Calculated properties

TiV2MoO6 (titanium vanadium molybdenum oxide) (space group R3), -2.4% biaxial strain in the (11-20) plane / DFT (r2SCAN) (remark: doubtful; without LO-TO splitting) / highest Γ-point phonon frequency: 642 1/cm
Ir3Ru intermetallic (space group Imm2) / PBEsol+DMFT / computed band gap: 0.00 eV
ScZrTaO6 (scandium zirconium tantalum oxide) (space group P42nm), -2.4% biaxial strain in the (001) plane / B1WC / computed minimum direct band gap: 4.895 eV
Li2AgBiBr6 (lithium silver bismuth bromide) (space group R3), +2% biaxial strain in the (0001) plane / hybrid DFT (HSE06) / computed band gap: 3.58 eV